[MACE-MPA-0 (machine-learned potential)] PdPtS2 [P2/m], (100) surface, 21.4 Å film: surface energy γ = 0.67 J/m2
[r2SCAN] B20 CoSi [P2_13], (001)-oriented surface, film thickness 6.6 Å (remark: doubtful: it includes the strain energy of another functional's geometry): surface energy γ = 2.10 J/m2
[PBEsol] Ga1 In1 O3 [R-3], (0001)-oriented surface, film thickness 9.4 Å: surface energy γ = 1.17 J/m2
[RPBE] wurtzite BP, (11-20)-oriented surface, film thickness 6.3 Å (remark: doubtful: it includes the strain energy of another functional's geometry): surface energy γ = 1.53 J/m2
[PBE] Hf2ZrC3 [Immm], (001) surface, 19.5 Å film (remark: doubtful: it includes the strain energy of another functional's geometry): surface energy γ = 3.65 J/m2
[r2SCAN] chalcopyrite CuInSe2 [I-42d], (110)-oriented surface, film thickness 4.1 Å: surface energy γ = 0.36 J/m2
[r2SCAN] In5P2AsSb2 [Cm], (010) surface, 6.5 Å film: surface energy γ = 0.57 J/m2
[PBE] Au1 In1 Sb2 [P3m1], (11-20)-oriented surface, film thickness 8.6 Å (remark: doubtful: it includes the strain energy of another functional's geometry): surface energy γ = 0.11 J/m2
[r2SCAN] orthorhombic BaH2, (001)-oriented surface, film thickness 3.9 Å (remark: doubtful: it includes the strain energy of another functional's geometry): surface energy γ = 0.50 J/m2
[PBE] Al1 In1 O4 Zn1 [R3m], (11-20)-oriented surface, film thickness 8.2 Å: surface energy γ = 1.02 J/m2
[r2SCAN] In1 Pd1 Sn1 [P3m1], (11-20)-oriented surface, film thickness 3.4 Å (remark: doubtful: it includes the strain energy of another functional's geometry): surface energy γ = 0.71 J/m2
[PBEsol] hcp Sc [P63/mmc], (10-10) surface, 5.7 Å film: surface energy γ = 1.25 J/m2
[PET-OMat-S (machine-learned potential)] B1 Co3 [Pnma], (001)-oriented surface, film thickness 10.9 Å: surface energy γ = 2.68 J/m2
[MACE-MPA-0 (machine-learned potential)] Ge1 Ni1 Pd1 [Pmn2_1], (100)-oriented surface, film thickness 5.8 Å: surface energy γ = 1.30 J/m2
[PET-OMat-S (machine-learned potential)] B1 Ca3 N3 [P4/mmm], (110)-oriented surface, film thickness 12.6 Å: surface energy γ = 0.57 J/m2
[PBEsol] zinc-blende ZnS [F-43m], (110)-oriented surface, film thickness 11.4 Å: surface energy γ = 0.53 J/m2
[AM05] C1 Na1 [I4_1/acd], (110)-oriented surface, film thickness 4.7 Å (remark: doubtful: it includes the strain energy of another functional's geometry): surface energy γ = 0.41 J/m2
[PBEsol] HfTiGe2Si2 [F222], (110) surface, 4.3 Å film: surface energy γ = 1.90 J/m2
[LDA] Ge4 Se1 Sn1 Te4 [R3m], (11-20)-oriented surface, film thickness 8.4 Å (remark: doubtful: it includes the strain energy of another functional's geometry): surface energy γ = 0.48 J/m2
[MACE-MPA-0 (machine-learned potential)] Co1 Fe4 [C2/m], (100)-oriented surface, film thickness 11.4 Å: surface energy γ = 2.83 J/m2
[LDA] alpha-RbAlF4 [P4/mbm], (100)-oriented surface, film thickness 10.4 Å (remark: doubtful: it includes the strain energy of another functional's geometry): surface energy γ = 0.85 J/m2
[PET-OMAD-S (machine-learned potential)] Ge1 Si1 W1 [I4mm], (100)-oriented surface, film thickness 6.6 Å: surface energy γ = 2.47 J/m2
[SevenNet-0 (machine-learned potential)] zinc-blende AlN, (110)-oriented surface, film thickness 7.7 Å: surface energy γ = 2.16 J/m2
[PBEsol] trirutile-type MgTa2O6, (001)-oriented surface, film thickness 4.6 Å: surface energy γ = 2.82 J/m2
[LDA] HfTiSi4 [C2/m], (001) surface, 12.8 Å film (remark: doubtful: it includes the strain energy of another functional's geometry): surface energy γ = 1.87 J/m2
[PBE] N2 Si1 Zn1 [P3m1], (11-20)-oriented surface, film thickness 10.7 Å: surface energy γ = 0.86 J/m2
[PBE] rutile VO2 [P4_2/mnm], (001)-oriented surface, film thickness 5.6 Å (remark: doubtful: it includes the strain energy of another functional's geometry): surface energy γ = 0.93 J/m2
[PBE] Mn1 Ni1 O2 [P4/mmm], (110)-oriented surface, film thickness 8.7 Å (remark: not the ground state; doubtful): surface energy γ = 0.46 J/m2
[PW91] Ba2 Bi1 In1 [Amm2], (010)-oriented surface, film thickness 5.3 Å (remark: doubtful: it includes the strain energy of another functional's geometry): surface energy γ = 0.57 J/m2
[WC] hexagonal PtSn, (10-10)-oriented surface, film thickness 14.3 Å (remark: doubtful: it includes the strain energy of another functional's geometry): surface energy γ = 1.14 J/m2
[rSCAN] H1 Na1 [Fm-3m], (001)-oriented surface, film thickness 12.0 Å (remark: doubtful: it includes the strain energy of another functional's geometry): surface energy γ = 0.24 J/m2
[LDA] Al1 Sb1, (110)-oriented surface, film thickness 8.8 Å: surface energy γ = 0.72 J/m2